Computed values

MgB2Se3S (Cm) by GGA-PBEsol → directionally averaged hole effective mass (harmonic mean) 0.499 m0, G_Hill 22.07 GPa, aggregate Young's modulus Y (VRH) 54.90 GPa, highest Γ-point phonon frequency of the simulation cell 734.7 1/cm, mixing enthalpy with respect to I4/m MgB2S4 and I4/m MgB2Se4 2.523 meV/atom, Poisson's ratio (Hill) 0.244
cubic potassium strontium mercury arsenide (KSrHgAs) (F-43m, no. 216) by WC → directionally averaged hole effective mass (harmonic mean) 0.280 m0
monoclinic barium strontium yttrium selenide (BaSrY2Se6) (Cm, no. 8) by optB88-vdW → directionally averaged hole effective mass (harmonic mean) 0.762 m0
Sc2ZnO4 (R3m) by AM05+U → directionally averaged hole effective mass (harmonic mean) 0.960 m0